Calculated properties

compound & space group & system & method & remark & result \\
\hline
gallium zinc oxide (amorphous, 1 Ga per 1 Zn) & - & O atom (neighbours Zn at 1.88 Å (which has 4 O), Ga at 1.92 Å (5 O), Zn at 1.95 Å (4 O); 2.62 Å from the defect) at interstitial H (charge -1; as H on metal; nearest metals Ga at 1.5 Å, Zn at 2.8 Å, Zn at 2.9 Å, Ga at 3.1 Å and Ga at 3.2 Å) & HSE06 on r²SCAN geometries & such values missed their lab check; a learned potential made the glass; usually not the lowest form at this charge & C_Q (e²qQ/h) of ¹⁷O 4.18 MHz; asymmetry parameter η of the electric field gradient tensor 0.09 \\
bare anatase-phase TiO2 (101) substrate & - & O atom (in C3H7O; bonded to C, and to Ti of the surface) of the adsorbed product of the step Ti(OiPr)4 → Ti(OiPr)3* + OiPr*, adsorbate coverage of 0.86 per nm² & r²SCAN ΔSCF on r²SCAN+rVV10 geometries & not checked against measurements; the product may have lower forms & O 1s core-level shift (CLS) vs. O bonded to C and Ti in gas-phase Ti(OiPr)4 0.03 eV; initial-state part of the O 1s shift (relative to O bonded to C and Ti in gaseous Ti(OiPr)4) 1.52 eV; final-state (screening) part of the O 1s shift (relative to O bonded to C and Ti in gaseous Ti(OiPr)4) -1.49 eV \\
wurtzite ZnO & P63mc & Ag on Zn's site next to Li on Zn's site, charge 0, spin 1, about Cs symmetry, nucleus: Zn with 4 O at 1.92 to 2.01 Å, 3.34 Å from the atom with the most spin, mean of 2 alike & hybrid DFT (HSE06) & the isotropic part lacks core polarization & ⁶⁷Zn principal hyperfine coupling constant (smallest in magnitude) -4.20 MHz; principal component of A(⁶⁷Zn) with the second-largest absolute value -4.51 MHz; ⁶⁷Zn HFC tensor eigenvalue of greatest magnitude -6.06 MHz \\
thermal ALD of TiSi2 on Si-terminated C49-TiSi2(021) (axes a < c < b) from Ti(CH3)2Cp2, then SiH4, then H2 & - & doses: 10 Pa for 2 s then 100 Pa for 10 s then 100 Pa for 10 s, with 5 s purges & a mean-field microkinetic model on rev-vdW-DF2 (worse than guessing on published processes) & this model missed its lab check; the model has no sink for the precursor's carbon, so any that stays limits growth; no growth of TiSi2, with solid SiC favoured; that may be false, as this functional puts deposition too far uphill & net Si GPC at 100 °C 0.00 atoms/nm²; net Ti GPC at 100 °C 0.00 atoms/nm²; net Si GPC at 200 °C 0.00 atoms/nm²; net Ti GPC at 200 °C 0.00 atoms/nm²; net Si GPC at 300 °C 0.00 atoms/nm²; net Ti GPC at 300 °C 0.00 atoms/nm² \\
amorphous In-Ga-Zn-O (In:Ga:Zn = 5:1:3) & - & O atom (neighbours Zn at 2.02 Å (which has 4 O), In at 2.04 Å (4 O), Zn at 2.13 Å (4 O), In at 2.23 Å (6 O); 2.51 Å from the defect) at an O vacancy (charge +2; the missing O was bonded to 2 In and 2 Zn; nearest metals In at 2.1 Å, Zn at 2.2 Å, In at 2.6 Å, Zn at 2.8 Å and In at 3.4 Å) & LAK with a full core hole on r²SCAN geometries & such values missed their lab check; a learned potential made the glass & oxygen K-edge absorption threshold shift ΔE relative to the same atom in the absence of the defect -1.02 eV; change in oxygen K-edge X-ray absorption centroid energy from that of the same atom without the defect -0.34 eV \\
an O vacancy near the interface of amorphous La2O3 on amorphous SiO2 & - & 0.3 Å into the amorphous SiO2 from interface 1, at a site bonded to 2 La + 1 Si & hybrid DFT (HSE06) & one site in one model; not converged with the cell's size; this method missed its lab check & effective correlation energy U for defect charge q = +1 -0.60 eV \\
3C-SiC & F-43m & C on Si's site next to O on C's site, 3C polytype, charge +1, spin 1/2, about C3v symmetry, nucleus: O with 3 Si at 1.84 Å, part of the defect, 2.77 Å from the atom with the most spin & hybrid DFT (HSE06) & - & oxygen-17 hyperfine interaction tensor eigenvalue closest to zero -43.5 MHz; intermediate-magnitude principal value of the ¹⁷O hyperfine tensor -43.5 MHz; ¹⁷O HFC principal value A_ii (greatest in magnitude) -46.1 MHz; core-polarisation term of the isotropic ¹⁷O HFCC -0.44 MHz \\
gas-phase dissociation MgCpCl → MgCp + Cl & - & - & r²SCAN-D4//ωB97X-D3(BJ) & not checked against measurements & BDE at 0 K 4.84 eV \\
cubic Y2O3 & Ia-3 & Cl on O's site, charge -1, spin 1, about C1 symmetry, nucleus: Y with 6 O at 2.27 to 2.33 Å, 3.62 Å from the atom with the most spin & hybrid DFT (HSE06) & hardly checked against measurements for such a metal; the orbital term is left out, and may be large; the isotropic part lacks core polarization & smallest-magnitude principal component of A(⁸⁹Y) -11.1 MHz; yttrium-89 principal hyperfine coupling of intermediate magnitude -11.2 MHz; yttrium-89 principal hyperfine coupling of greatest magnitude -13.3 MHz \\
O diffusion along the coincidence interface of Cu(111) with Al-terminated wurtzite AlN(0001) & - & 13:9 heterointerface supercell, azimuthal angle 13.9°, misfit strain of -2.2% and -2.2% accommodated in AlN & RPBE & the same calculation in r2SCAN missed its lab check; an idealized interface & segregation energy referenced to the solute's lowest-energy site in bulk Cu (negative values favor segregation) -2.56 eV \\
Zr at the Σ13 (431)[-111] symmetric tilt grain boundary in fcc Cu & - & solute concentration at the boundary of 1 atom/0.98 nm² & DFT (r2SCAN) & this method missed its lab check & E_seg at the most favorable segregation site, relative to a substitutional site in bulk Cu (negative if bound) -1.41 eV \\
Ta(CH3)3Cl2* dissociation to Ta(CH3)2Cl2* and CH3* on the Si-terminated TaSi2(10-12) surface at a precoverage of 7.9 Cl nm⁻² & - & 1.53 nm² of surface per periodic cell & rev-vdW-DF2 & this method missed its lab check on clean surfaces' barriers; the surface itself rearranges; counts from the reactant's rearranged layer; the top may be too high, as its layer is in a higher form than the reactant's; may include a further rebuilding of the surface; DFT didn't follow the whole path; it binds differently on the clean surface & transition-state destabilisation relative to the clean surface, both energies referenced to the gas (positive = less stable) 1.44 eV \\